Calculated properties

When intermetallic YCu4Zn2 [I4/mmm] is calculated with HSE06, the bulk modulus is 96 GPa. We ran PBEsol on Zr6Al2P [P-62m] and found that its bulk modulus is 120 GPa. We ran PBEsol on Cs2GaScO4 (cesium gallium scandium oxide) [P2/m] and found that its bulk modulus is 105 GPa. When NbWS3Te [P3m1] is calculated with rVV10, the bulk modulus is 54 GPa. When MgCdHg2Se4 (magnesium cadmium mercury selenide) [I-42m] is calculated with PET-OMAD-S (machine-learned potential), the bulk modulus is 49 GPa. When ScTeBr [C2/m] is calculated with MACE-MPA-0+D3(BJ) (machine-learned potential), the bulk modulus is 20 GPa. When Cs2AlH5 [P4/mmm] is calculated with PET-MAD-S 1.6 (machine-learned potential), the bulk modulus is 17 GPa. When V5Al [P4/mmm] is calculated with PBEsol, the bulk modulus is 175 GPa. We ran SevenNet-0 (machine-learned potential) on HfTaNbC3 (hafnium tantalum niobium carbide) [Imm2] and found that its bulk modulus is 295 GPa. When intermetallic SrPdAl3 [I4mm] is calculated with HSE06, the bulk modulus is 71 GPa. We ran PBEsol on intermetallic ZrAgGa [Amm2] and found that its bulk modulus is 124 GPa. When Sc2InAlGaN5 [Cm] is calculated with PET-MAD-S 1.6 (machine-learned potential), the bulk modulus is 211 GPa.